r2SCAN predicts that a germanium atom occupying a molybdenum lattice site (Ge(Mo)) in Mo₃Al (space group Pm3̄n) has a q_Bader(Ge) of -0.70 e, a μ(Ge) of 0 μB, a V_rel of 1.1 Å³, a shortest germanium-molybdenum distance of 2.50 Å and a shortest germanium-aluminum distance of 2.77 Å.
r²SCAN on r²SCAN+rVV10 geometries gives a surface Ge atom (bonded to 3 Ge, and to O of the adsorbate; 0.6 Å below the adsorbate-free surface's top heavy atom; one of 2 alike) beside intact adsorbed O2 on bare Ge(100), with buckled dimers (p(2×2)) (coverage 0.78 per nm²) (remark: at best metastable, as a reacted form is lower) a Ge Bader charge (ground state) of 0.50 e, a Bader atomic charge q(Ge) in the core-hole final state, hole charge counted of 0.28 e and a spread of the Ge 3d5/2 initial-state shifts across like atoms (highest minus lowest) of 0.18 eV.
r2SCAN gives germanium at an interstitial site (Geᵢ) in Ti₂AlN (space group P6₃/mmc) a q_Bader(Ge) of -2.59 e, a μ(Ge) of 0 μB, a V_rel of 10.7 Å³, a shortest germanium-aluminum distance of 2.32 Å and a shortest germanium-titanium distance of 2.75 Å.
r2SCAN predicts that vacancy-mediated germanium diffusion in Ta₂N (space group P3̄1m) (occupying the Ta lattice site, associated with a missing Ta atom) has a net atomic charge of Ge from Bader analysis, lowest-energy state of -0.34 e, a magnetic moment of Ge in the lowest-energy state of 0 μB, a relaxation volume in the lowest-energy state of -2.1 Å³, a shortest Ge-Ta distance in the lowest-energy state of 2.62 Å and a shortest Ge-N distance in the lowest-energy state of 2.78 Å.